r2SCAN with half a core hole run on a-Ga-Zn-O (cation ratio Ga:Zn = 2:1), O atom (neighbours Ga at 1.85 Å (which has 4 O), Ga at 1.92 Å (4 O), Zn at 1.95 Å (3 O); 1.98 Å from the defect) at an O vacancy (charge +2; the missing O was bonded to 2 Ga and 1 Zn; nearest metals Ga at 2.3 Å, Zn at 2.3 Å, Ga at 2.4 Å, Ga at 3.1 Å and Ga at 3.4 Å), 1 eV smearing, energy calibration from the experimental ZnO peak position (remark: such values missed their lab check; a learned potential made the glass) finished: O K-edge absorption onset at a cross section of 0.25 Mb = 532.61 eV, centroid energy of the O K-edge absorption spectrum between 528 and 548 eV = 538.94 eV, O K-edge XAS peak position (1st of 4 peaks) = 535.2 eV, position of the 2nd of 4 oxygen K-edge absorption peaks = 536.9 eV, O K-edge absorption peak energy (3rd of 4 peaks) = 539.1 eV, energy of the 4th of 4 peaks in the oxygen K-edge X-ray absorption spectrum = 544.2 eV
LAK with a full core hole on r2SCAN geometries run on amorphous Ga2O3, O atom (neighbours Ga at 1.75 Å (which has 3 O), Ga at 1.81 Å (4 O); 2.66 Å from the defect) at an O vacancy (charge +2; the missing O was bonded to 3 Ga; nearest metals Ga at 2.4 Å, Ga at 2.5 Å, Ga at 2.7 Å, Ga at 3.1 Å and Ga at 3.7 Å), 1 eV broadening, energy scale calibrated to ZnO's measured peak (remark: such values missed their lab check; a learned potential made the glass; includes a lasting rearrangement of the glass) finished: O K-edge absorption onset at a cross section of 0.25 Mb = 530.34 eV, centroid energy of the O K-edge absorption spectrum between 528 and 548 eV = 538.35 eV, O K-edge XAS peak position (1st of 3 peaks) = 530.9 eV, position of the 2nd of 3 oxygen K-edge absorption peaks = 532.8 eV, O K-edge absorption peak energy (3rd of 3 peaks) = 537.7 eV
LAK with a full core hole on r2SCAN geometries run on amorphous InGaZnO4 of low density (5.53 g/cm³), O atom (neighbours Zn at 1.91 Å (which has 4 O), In at 2.05 Å (4 O), In at 2.25 Å (6 O), In at 2.52 Å (6 O)), defect-free, quenched sample 6, 1 eV broadening, energy scale calibrated to ZnO's measured peak (remark: such values missed their lab check; a learned potential made the glass) finished: O K-edge absorption onset at a cross section of 0.25 Mb = 531.30 eV, centroid energy of the O K-edge absorption spectrum between 528 and 548 eV = 538.49 eV, O K-edge XAS peak position (1st of 4 peaks) = 533.3 eV, position of the 2nd of 4 oxygen K-edge absorption peaks = 535.0 eV, O K-edge absorption peak energy (3rd of 4 peaks) = 541.8 eV, energy of the 4th of 4 peaks in the oxygen K-edge X-ray absorption spectrum = 544.2 eV
r2SCAN with half a core hole run on amorphous oxide with a metal composition of In:Ga:Zn = 1:3:2, O atom (of a hydroxyl; neighbours Ga at 1.95 Å (which has 4 O), Zn at 2.00 Å (5 O), Zn at 2.22 Å (4 O); H at 1.003 Å; 1.0 Å from the defect) at interstitial H (charge +1; as a hydroxyl; nearest metals Ga at 2.3 Å, Zn at 2.4 Å, Zn at 2.5 Å, Zn at 2.7 Å and Ga at 2.9 Å), 1 eV smearing, energy calibration from the experimental ZnO peak position (remark: such values missed their lab check; a learned potential made the glass; includes a lasting rearrangement of the glass) finished: O K-edge absorption onset at a cross section of 0.25 Mb = 534.23 eV, centroid energy of the O K-edge absorption spectrum between 528 and 548 eV = 540.50 eV, O K-edge XAS peak position (1st of 3 peaks) = 536.4 eV, position of the 2nd of 3 oxygen K-edge absorption peaks = 541.1 eV, O K-edge absorption peak energy (3rd of 3 peaks) = 546.4 eV
LAK with a full core hole on r2SCAN geometries run on amorphous oxide with a metal composition of In:Ga:Zn = 3:2:1, O atom (neighbours Ga at 1.80 Å (which has 4 O), In at 2.10 Å (5 O), In at 2.16 Å (6 O)), undefected host, quenched structure no. 6, broadening width 1 eV, energies corrected to reproduce the experimental peak in ZnO (remark: such values missed their lab check; a learned potential made the glass) finished: O K-edge absorption onset at a cross section of 0.25 Mb = 532.13 eV, centroid energy of the O K-edge absorption spectrum between 528 and 548 eV = 538.29 eV, O K-edge XAS peak position (1st of 2 peaks) = 533.9 eV, position of the 2nd of 2 oxygen K-edge absorption peaks = 536.0 eV
r2SCAN with a full core hole run on a-Ga-Zn-O (cation ratio Ga:Zn = 5:1), O atom (of those within 4 Å) whose 1s level changes most at an O vacancy (charge 0) (remark: such values missed their lab check; a learned potential made the glass; some sites include a lasting rearrangement of the glass) finished: mean of 32 site-resolved O K-edge NEXAFS onsets (threshold of 0.25 Mb, spectra broadened by 1 eV and calibrated to the experimental peak of ZnO) = 532.33 eV, photon energy at which the O K-edge absorption cross-section rises to 0.25 Mb (lowest of 32 sites, 1 eV broadening, calibrated on the experimental ZnO peak) = 531.49 eV, maximum O K-edge absorption onset over 32 sites (cross-section threshold 0.25 Mb, 1 eV broadening, calibrated to the measured ZnO peak) = 533.25 eV, site-to-site variation in the oxygen K-edge onset (1σ, 32 sites) = 0.45 eV, mean O K-edge absorption onset over the 3 sites bonded to 2 Ga (cross-section threshold 0.25 Mb, 1 eV broadening, calibrated to the measured ZnO peak) = 531.64 eV, mean E_onset at the O K edge (14 sites bonded to 2 Ga + 1 Zn, threshold 0.25 Mb, broadening 1 eV, calibrated to expt. ZnO peak) = 532.35 eV